vdW-DF-cx predicts that a (100) slab of Zn2TaN3 [#36] (14.6 Å film) has an electron affinity of 3.4 eV.
DFT-PBEsol gives a (10-10) slab of Sn2NiF6 [#147] (10.1 Å film) an electron affinity of 4.6 eV.
DFT-r2SCAN predicts that a (101) slab of mercury(II) sulfide [#136] (14.4 Å film) has an electron affinity of 3.8 eV.
rVV10 predicts that a 2D sheet of Cu2ZrS3 [#11] (1 layer) has an electron affinity of 4.8 eV.
HSE12 gives a (11-20) slab of Ga2Al2NP3 [#156] (7.3 Å film) an electron affinity of 3.4 eV.
mBEEF predicts that a (110) slab of chalcopyrite Ga0.5Al0.5As [#122] (14.0 Å film) has an electron affinity of 4.3 eV.
HSEsol gives a (010) slab of Rb2CdO2 [#60] (9.5 Å film) an electron affinity of 1.7 eV.
DFT-HSE06 gives a (010) slab of Na2PtS2 [#71] (16.5 Å film) an electron affinity of 4.4 eV.
DFT-PBEsol predicts that a (100) slab of CsBi2F7 [#65] (14.5 Å film) has an electron affinity of 3.1 eV.
optPBE-vdW gives a (11-20) slab of MgZn2SSe2 [#156] (8.0 Å film) an electron affinity of 3.9 eV.
DFT-PBEsol gives a (010) slab of BaSrZnP2 [#36] (8.3 Å film) an electron affinity of 1.7 eV.
DFT-HSE06 gives a Cd-for-Ga substitution (next to 1 In, 1 S and 2 Se) in a sheet of In3GaSe3S (1 in 4) (remark: doubtful) an electron affinity of 5.4 eV.
DFT-HSE06 predicts that a (110) slab of CsKSiH6 [#216] (5.7 Å film) has an electron affinity of 1.5 eV.
DFT-HSE06 predicts that a (100) slab of ScAsS [#129] (7.3 Å film) has an electron affinity of 4.1 eV.
DFT (LDA) gives a (11-20) slab of ordered Hg0.25Zn0.75S [#156] (3.9 Å film) an electron affinity of 3.7 eV.
HISS predicts that a (100) slab of Cs2MoOBr5 [#107] (15.0 Å film) has an electron affinity of 4.1 eV.
DFT-HSE06 predicts that a Cl-for-S substitution (site 4 of 4) in a sheet of Hf3TiS4Se4 (1 in 12) has an electron affinity of 5.0 eV.
HISS predicts that a (101) slab of ordered Ge0.8Si0.2 [#141] (11.8 Å film, hydrogen-capped) has an electron affinity of 3.1 eV.
HSEsol gives a (110) slab of Cs2ZrCl4Br2 [#12] (12.7 Å film) an electron affinity of 2.4 eV.
DFT (LDA) predicts that a 2D sheet of 16H polytype of cadmium diiodide [#186] (1 layer) has an electron affinity of 4.0 eV.
DFT-r2SCAN predicts that a (001) slab of copper antimony disulphide [#15] (8.0 Å film) has an electron affinity of 4.4 eV. As measured, CuSbS2 (phase not stated) has an electron affinity of 3.43 eV (measured ionisation energy minus 300 K indirect gap, XPS and optical absorption).
DFT-PBEsol predicts that a (110) slab of Cs5F4Cl [#12] (8.1 Å film) has an electron affinity of 0.9 eV.
DFT-r2SCAN predicts that the (11-20) surface of CdHg3S2Te2 [R3m] (4.4 Å film) has an electron affinity of 3.9 eV.
DFT-PBEsol gives a (010) slab of ordered In0.5Ga0.5P [#8] (6.0 Å film) an electron affinity of 4.9 eV.